First-principles data

We ran DFT-r2SCAN on H_O in the TiN(001)/a-HfO₂/TiN(001) stack with 5.2 excess O per nm² (9.5 Å from the electrode's outer plane at interface 1, in the amorphous HfO2, at a site bonded to 4 Hf, 8.6×10¹³ per cm²) (remark: one site in one model; includes a wider rearrangement of the stack; not checked against measurements) and found that its formation energy with the electron reservoir at the electrode Fermi level and H₂ and O₂ molecules as the atomic reservoirs is 4.29 eV.